| Crystal | Space group | Case | Theory | Remark | Result |
|---|---|---|---|---|---|
| CoIrCl6 | - | Mo substituting for Ir in a sheet, 1 in 4 | DFT (PBE) | - | calculated largest energy gap near the Fermi level 0.643 eV; calculated energy of the lowest unoccupied state relative to the highest occupied state 0.643 eV |
| ordered In0.6Al0.4P | R3m, #160 | (11-20)-oriented surface, 4.1 Å film | DFT (PBEsol) | - | ionization potential 5.70 eV |
| Mo3WP4Br4 | - | sheet | SevenNet-0+D3(BJ) (machine-learned potential) | - | E_form -0.42 eV per atom |
| Al3AsSb2 | P3m1, #156 | Se_Sb defect (site 3 of 4), 1 in 12 | PBE+D3(BJ) | - | calculated largest energy gap near the Fermi level 0.462 eV; calculated energy of the lowest unoccupied state relative to the highest occupied state 0.000 eV |
| ordered In0.5Ga0.5Se | R3m, #160 | two-dimensional structure, 3 layers | HSE06@PBE | doubtful | ionization potential 5.51 eV |
| ScNbN2Br2 | Pmm2 | - | PBE+D3(BJ) | - | softest optical mode frequency at q = 0 (negative if unstable) -87.25 1/cm |
| PbSO3 | P21/m, #11 | (0 1 0)-oriented surface, 10.6 Å film | HSE06@PBE | - | ionization potential 6.89 eV |
| CdCl2 | R-3m | sheet, 5 layers | r2SCAN meta-GGA | - | ionization potential 8.30 eV |